{"compound": "bare Ir(111) surface", "system": "loss peak (mostly the symmetric C-H stretch of CH3 bonded to Si) in the infrared difference spectrum (after less before, reacting groups only, field normal to the surface, 20 cm-1 line width) of the step SiMe3* → SiMe2* + Me* (earlier: SiMe3(NMe2) dissociates at its bond to NMe2), A_cell = 1.0 nm²", "method": "r²SCAN+rVV10", "remark": "such values missed their lab check in r2SCAN+rVV10; the product may have lower forms", "ω_harm [1/cm]": 2979}
{"compound": "second intermediate in the aqueous cleavage of the Ge-Ge bond of Ge(OH)2F-GeH3 (a cluster model of germanium) by water", "system": "3 further explicit waters, in pure water, associative path; at this point: with the bond broken and a new group on the center", "method": "B3LYP-D4/C-PCM", "Ge-Ge bond distance (bond to the leaving group) [Å]": 3.938}
{"compound": "wurtzite aluminum nitride", "space_group": "#186", "system": "nitrogen–nitrogen complex (N_i–N_i), charge 0, C1 symmetry, local vibrational mode: the highest of 3, mainly a stretch of N-N", "method": "HSE06 at r²SCAN's lattice", "harmonic vibrational wavenumber [1/cm]": 1605}
{"compound": "metallic rhodium", "space_group": "#225", "system": "Ru impurity on the (111) surface, vicinal (332) face without reconstruction, 12.3 Å terraces separated by close-packed B ledges (triangular microfacets), one ledge-attached Ru adatom per 8.0 Å of ledge", "method": "DFT (PBEsol)", "vertical position with respect to the bulk-terminated step edge (positive upward) [Å]": -0.19, "Δx from the unrelaxed step edge (+x towards the lower terrace) [Å]": 2.14, "shortest ruthenium-rhodium distance [Å]": 2.47}
{"compound": "alpha-quartz silicon dioxide", "system": "carbon–carbon complex (C_Si–C_Si), lowest-energy structure taken separately for each charge", "method": "DD-r²SCAN", "remark": "not checked against measurements", "relaxation volume (charge state +1, electron reservoir at the VBM) [Å^3]": -23.7, "relaxation volume in charge state +1 with the Fermi level at the conduction band minimum [Å^3]": -3.0}
{"compound": "originally bare monoclinic HfO2(-111) to which HF has been added at 3.1 per nm²", "system": "recoil ejection of HfF from the surface, HfF with 5 Hf-O bonds to the surface given a translational kick straight out along the normal, its Hf starting 2.23 Å under the highest atom, in a 1.31 nm² cell at 0 K", "method": "PBEsol on r²SCAN geometries", "remark": "not checked against measurements", "frozen-geometry removal energy E_rem of neutral HfF [eV]": 19.76}
{"compound": "an O vacancy near the interface of SiO2 on Si(001) (model 3)", "system": "0.9 Å into the Si from interface 1, total charge 0, reaction: Si-Si + H2O → Si-OH + H-Si", "method": "HISS", "remark": "one path at one site in one model; the bonds that change differ from those named; the reactants have a lower arrangement; not checked against measurements", "initial-state energy, E_IS, with the lone neutral site and H2O in the gas phase as the energy zero [eV]": 0.10}
{"compound": "a-GaZnO (Ga:Zn = 5:1)", "system": "O atom (bonded to 4 Ga; 3.33 Å from the defect) at an O vacancy holding one H (charge -1; as H on metal; the missing O was bonded to 3 Ga; nearest metals Ga at 1.6 Å, Ga at 1.7 Å, Ga at 2.2 Å, Ga at 3.2 Å and Ga at 3.3 Å)", "method": "LAK on r²SCAN geometries", "remark": "such values missed their lab check; a learned potential made the glass; metals trap two of the electrons", "¹⁷O C_Q [MHz]": -2.23}
{"compound": "α-aluminium oxide", "space_group": "#167", "system": "carbon–silicon complex (C_O–Si_Al), Q = +1, S = 1, ~C1", "method": "r²SCAN on HSE06 geometries", "remark": "such values missed their lab check; not corrected for spin contamination", "spin-spin dipolar zero-field splitting parameter D [MHz]": 22368, "unsigned ZFS E value (electron spin dipolar term only) [MHz]": 187}
{"compound": "amorphous Si3N4 with 4.3 F and 4.3 NH per nm²", "system": "C atom (bonded to 2 C and N) of intact adsorbed aniline, coverage 0.86 per nm²", "method": "HSE06 ΔSCF on r²SCAN+rVV10 geometries", "remark": "its lab check passed, but had no case like this; one small patch, and a learned potential made the glass; the surface is metastable, as it has a lower form", "C 1s core ionization energy (relative to the vacuum level of the surface with no adsorbate, calibrated using one experimental peak) [eV]": 291.32}
{"compound": "alpha-gallium(III) nitride", "system": "potassium-on-gallium substitution (K_Ga), charge +1, spin 3/2, about Cs symmetry, nucleus: Ga with 4 N at 1.92 to 1.96 Å, 1.96 Å from the atom with the most spin, mean of 2 alike", "method": "DD-PBE0 on HSE06 geometries", "remark": "a state with opposed spins is lower; the ground state is unsure", "nuclear quadrupole coupling constant (NQCC) of gallium-69 [MHz]": 19.3, "atomic spin population (Voronoi partitioning) [electrons]": -0.004}
{"compound": "ScAl", "space_group": "#221", "system": "freestanding 2.87 nm thick membrane with (100) surface orientation, made, thickness 17 atomic layers, two Al-terminated surfaces, T = 300 K, I ∥ [011]", "method": "PBEsol on rescaled r²SCAN geometries", "remark": "not checked against measurements", "ballistic conductance per width G/W at -0.2 eV relative to the Fermi level [G₀/nm]": 15.8, "ballistic conductance per width G/W at -0.1 eV relative to the Fermi level [G₀/nm]": 15.2, "ballistic conductance per width G/W at +0.1 eV relative to the Fermi level [G₀/nm]": 13.7, "ballistic conductance per width G/W at +0.2 eV relative to the Fermi level [G₀/nm]": 13.6}